## bare Ir(111) surface, C atom (bonded to 3 H and N; one of 2 alike) of intact adsorbed HNMe2, 0.98 nm⁻² coverage
RPBE ΔSCF on r2SCAN+rVV10 geometries results
remark: its lab check passed, but had no case like this
C 1s core-electron binding energy (CEBE) from E_F on a scale anchored to one measured line: 285.40 eV

## bare W(110), C atom (in C2H5; bonded to 3 H and C, and to W of the surface; one of 2 alike) of reacted AlEt3 (split into C2H5Al (on W) and 2 × C2H5 (on W)), coverage 0.88 per nm²
PBEsol ΔSCF on r2SCAN+rVV10 geometries results
remark: its lab check passed, but had no case like this; other products may be lower
C 1s core-electron binding energy (CEBE) from E_F on a scale anchored to one measured line: 285.32 eV

## TiO2(001) (anatase, hydroxylated, terminal OH at 4.7 nm⁻²), C atom (in C6H6N; bonded to H and 2 C; one of 5 alike) of the adsorbed product of the step OH* + aniline → NHPh* + H2O, 0.78 nm⁻² coverage
HSE06 ΔSCF on r2SCAN+rVV10 geometries results
remark: the real surface's full reconstruction is left out; the product may have lower forms
C 1s XPS binding energy referred to the vacuum level of the surface before adsorption and calibrated to a single measured peak: 289.32 eV

## amorphous Si3N4 slab terminated by NH2 (4.3 nm⁻²) and NH (4.3 nm⁻²), C atom (in C2H4; bonded to 2 H and C, and to Si of the surface) of reacted C2H4 (inserted into a surface Si-N bond), 0.86 nm⁻² coverage
PBEsol ΔSCF on r2SCAN+rVV10 geometries results
remark: its lab check passed, but had no case like this; one small patch, and a learned potential made the glass; the surface is metastable, as it has a lower form; other products may be lower
C 1s XPS binding energy referred to the vacuum level of the surface before adsorption and calibrated to a single measured peak: 288.00 eV

## Si0.5Ge0.5(100) with OH and H coadsorbed at the Si and Ge sites, respectively, of every dimer, on alternate sides of the row, C atom (in C5H8O2; bonded to H and 2 C) of reacted acetylacetone (enol) (inserted into a surface Ge-Si bond), 0.82 nm⁻² coverage
HSE06 ΔSCF on r2SCAN+rVV10 geometries results
remark: one random arrangement of the alloy; other products may be lower
C 1s XPS binding energy referred to the vacuum level of the surface before adsorption and calibrated to a single measured peak: 288.58 eV

## bare Cu(111) surface, C atom (bonded to 3 H and O; one of 4 alike) of intact adsorbed Hf(OMe)4, 1.14 nm⁻² coverage
RPBE ΔSCF on r2SCAN+rVV10 geometries results
remark: its lab check passed, but had no case like this
C 1s core-electron binding energy (CEBE) from E_F on a scale anchored to one measured line: 286.29 eV

## Ru(0001), with a quarter layer of O in hcp hollows (2×2), C atom (in C6H18N3Sn; bonded to 3 H and N; C-N 1.41 Å) of reacted Sn(NMe2)4 (split into C6H18N3Sn (on Ru) and C2H6N (on Ru)), coverage 0.99 per nm²
r2SCAN ΔSCF on r2SCAN+rVV10 geometries results
remark: its lab check passed, but had no case like this; other products may be lower
C 1s core-electron binding energy (CEBE) from E_F on a scale anchored to one measured line: 285.02 eV

## H-terminated Si(100)-(2×1) (one H per dimer atom), C atom (in C4F5; bonded to 2 C, and to Si of the surface) of reacted hexafluorobutadiene (split into C4F5 (on Si) and F (on Si)), 0.85 nm⁻² coverage
HSE06 ΔSCF on r2SCAN+rVV10 geometries results
remark: its lab check passed, but had no case like this; other products may be lower
C 1s XPS binding energy referred to the vacuum level of the surface before adsorption and calibrated to a single measured peak: 289.56 eV

## dried a-SiO2 slab with a free OH coverage of 1.4 nm⁻² and strained Si exposed at the surface, C atom (in C5HF6O2; bonded to O and 2 C; one of 2 alike) of reacted hexafluoroacetylacetone (enol) (split into C5HF6O2 (on Si) and H (on O)), 0.69 nm⁻² coverage
r2SCAN ΔSCF on r2SCAN+rVV10 geometries results
remark: its lab check passed, but had no case like this; one small patch, and a learned potential made the glass; the surface is metastable, as it has a lower form; other products may be lower
C 1s XPS binding energy referred to the vacuum level of the surface before adsorption and calibrated to a single measured peak: 293.79 eV

## OH-terminated MgO(111) with a bridging OH density of 13.1 nm⁻², C atom (in C2F3O2; bonded to 2 O and C) of the adsorbed product of the step OH* + CF3COOH → O2CCF3* + H2O, 1.09 nm⁻² coverage
PBEsol ΔSCF on r2SCAN+rVV10 geometries results
remark: its lab check passed, but had no case like this; the product may have lower forms; less sure, as electrons probably drifted into a level that the hole pulls down
C 1s XPS binding energy referred to the vacuum level of the surface before adsorption and calibrated to a single measured peak: 291.74 eV

## gaseous triisobutylaluminium (Al(iBu)3), C atom (bonded to 3 H and C; one of 6 alike), in the isolated-molecule limit
PBEsol ΔSCF on r2SCAN+rVV10 geometries results
remark: its lab check passed, but lacked some of these elements
E_B(C 1s) (E_vac = 0, calibrated to one experimental line): 290.15 eV
C 1s core-level shift with respect to C bound to 4 H atoms in gaseous CH4: -0.69 eV

## surface-hydroxylated m-ZrO2(-111) (4.5 OH_br/nm²), C atom (bonded to 2 C and O) of intact adsorbed acetylacetone (enol), 0.75 nm⁻² coverage
HSE06 ΔSCF on r2SCAN+rVV10 geometries results
remark: its lab check passed, but had no case like this; at best metastable, as a reacted form is lower; a bond of the surface opens
C 1s XPS binding energy referred to the vacuum level of the surface before adsorption and calibrated to a single measured peak: 291.68 eV